Calculated properties

Task: estimate the LDA result for Zr4C2NO in Cmmm (remark: doubtful: it includes the strain energy of another functional's geometry).
Answer: ΔE_mix vs. Cmmm Zr4C3O and Cmmm Zr4N3O -10.99 meV per atom